[MACE-MPA-0+D3(BJ) (machine-learned potential)] rhombohedral AlAsLaP [R3m], in the TlAlPAs lattice: lowest zone-center optical phonon frequency (negative if imaginary) = -59.78 cm-1
[SevenNet-0 (machine-learned potential)] NaInSnF6 [P312], +1% biaxial strain in the (0001) plane, other dimensions held: lowest zone-center optical phonon frequency (negative if imaginary) = 40.34 cm-1
[PET-OMAD-S (machine-learned potential)] trigonal BiCdCl₆In [P312]: lowest zone-center optical phonon frequency (negative if imaginary) = 31.93 cm-1
[PBEsol] rhombohedral Hf₂Mo₂V [R3̄m], under uniaxial strain of +3.6% in the [112̄0] direction, other dimensions fixed: lowest zone-center optical phonon frequency (negative if imaginary) = 119.5 cm-1
[r2SCAN] tetragonal AlMg₂Zr₂ [I4/mmm]: lowest zone-center optical phonon frequency (negative if imaginary) = 105.3 cm-1
[HSE06] cubic Cu₇Ge [Fm3̄m]: lowest zone-center optical phonon frequency (negative if imaginary) = 94.66 cm-1
[r2SCAN] cubic BaF₆W [Fm3̄m], under uniaxial strain of +2% in the [001] direction, other dimensions fixed: lowest zone-center optical phonon frequency (negative if imaginary) = 28.47 cm-1
[PET-OMAD-S (machine-learned potential)] tetragonal Ag₂GeHgSe₄ [I4̄2m]: lowest zone-center optical phonon frequency (negative if imaginary) = 22.52 cm-1
[r²SCAN+D3(BJ)-ATM] BaZrO3 [I4/mcm], +3% shear strain between [110] and [001]: lowest zone-center optical phonon frequency (negative if imaginary) = 30.60 cm-1, mean electronic dielectric constant ε∞ = 4.491, orientationally averaged refractive index in the long-wavelength limit = 2.119 [experimental value: unstrained BaZrO3 (Pm-3m): electronic permittivity = 4]
[non-SCC DFTB (tight binding)] 15R-SiC [R3m], +1.6% biaxial strain in the (11-20) plane, other dimensions held: lowest zone-center optical phonon frequency (negative if imaginary) = 163.5 cm-1
[PET-MAD-S 1.6 (machine-learned potential)] NbVC [Cmmm]: lowest zone-center optical phonon frequency (negative if imaginary) = -109.8 cm-1
[HSE06] monoclinic Mg₃O₄V [P2/c]: lowest zone-center optical phonon frequency (negative if imaginary) = 219.8 cm-1
[MACE-MPA-0 (machine-learned potential)] Y2RuAl [P4/mmm]: lowest zone-center optical phonon frequency (negative if imaginary) = 97.74 cm-1
[PBEsol] Rb2PbCd2Se4 [C2/m], +2% uniaxial strain along [010]: lowest zone-center optical phonon frequency (negative if imaginary) = 35.51 cm-1, mean electronic dielectric constant ε∞ = 6.528, orientationally averaged refractive index in the long-wavelength limit = 2.555
[PBEsol] BaB2PbO6 [R-3]: lowest zone-center optical phonon frequency (negative if imaginary) = 75.95 cm-1, mean electronic dielectric constant ε∞ = 3.953, orientationally averaged refractive index in the long-wavelength limit = 1.988, ne − no = -0.255
[PBEsol] ScZrIn [P63/mmc]: lowest zone-center optical phonon frequency (negative if imaginary) = 58.55 cm-1
[PET-MAD-S 1.6 (machine-learned potential)] Cd2Zn3STe4 [R3m]: lowest zone-center optical phonon frequency (negative if imaginary) = 23.77 cm-1
[PBEsol] hexagonal Pd₃W [P6₃/mmc], in the WRh₃ lattice: lowest zone-center optical phonon frequency (negative if imaginary) = 101.8 cm-1
[PBEsol] tetragonal AgAl₃P₂Te₂ [P4̄m2]: lowest zone-center optical phonon frequency (negative if imaginary) = 31.08 cm-1
[SevenNet-l3i5 (machine-learned potential)] tetragonal AgCdCuSiTe₄ [I4̄], ε_biax = +2% in the (110) plane, all other strains zero: lowest zone-center optical phonon frequency (negative if imaginary) = 37.39 cm-1
[MACE-MPA-0 (machine-learned potential)] Ba2CN2O [R-3m]: lowest zone-center optical phonon frequency (negative if imaginary) = 54.36 cm-1
[PBEsol] orthorhombic CHf₃N₃Ta [Immm]: lowest zone-center optical phonon frequency (negative if imaginary) = 97.60 cm-1, electron-phonon coupling constant λ = 0.736, electron mean free path at 300 K = 5.255 nm
[PBEsol] Si3Ge5 [R3m]: lowest zone-center optical phonon frequency (negative if imaginary) = 53.73 cm-1, lattice thermal conductivity at 300 K, averaged over x, y and z = 33.71 W/mK, κph(300 K) perpendicular to the c axis = 39.26 W/mK, lattice thermal conductivity (κxx + κyy + κzz)/3 at 300 K with one isotope per element = 37.32 W/mK
[PBEsol] monoclinic CdMgSTe [Pm], [001]–[010] shear strain: +1.8%: lowest zone-center optical phonon frequency (negative if imaginary) = 24.56 cm-1
[HISS] orthorhombic RuB₂ (ruthenium diboride) [Pmmn], ε_biax = +1% in the (100) plane, all other strains zero: lowest zone-center optical phonon frequency (negative if imaginary) = 166.8 cm-1
[EAM (force field)] trigonal AlAuNiZr [P3̄m1]: lowest zone-center optical phonon frequency (negative if imaginary) = 65.27 cm-1
[r2SCAN] La2C2N4ClF [Pm]: lowest zone-center optical phonon frequency (negative if imaginary) = 79.73 cm-1, mean electronic dielectric constant ε∞ = 4.123, orientationally averaged refractive index in the long-wavelength limit = 2.031
[PBEsol] trigonal Cs₂PuCl₆ (dicesium plutonium hexachloride) [P3̄m1], ε_biax = +2.4% in the (112̄0) plane, all other strains zero: lowest zone-center optical phonon frequency (negative if imaginary) = 29.75 cm-1
[PET-MAD-S 1.6 (machine-learned potential)] cubic Rh₇Ti [Fm3̄m], +2% biaxial strain parallel to (001): lowest zone-center optical phonon frequency (negative if imaginary) = 89.56 cm-1
[CHGNet 0.3.0 (machine-learned potential)] rhombohedral Ga₄InSb₅ [R3m], +2.4% biaxial strain parallel to (0001): lowest zone-center optical phonon frequency (negative if imaginary) = 10.49 cm-1
[PET-OMAD-S (machine-learned potential)] AuAgPb4 [P4/mmm]: lowest zone-center optical phonon frequency (negative if imaginary) = 38.85 cm-1
[r2SCAN] rhombohedral CdMn₂O₆Sn [R3]: lowest zone-center optical phonon frequency (negative if imaginary) = 120.7 cm-1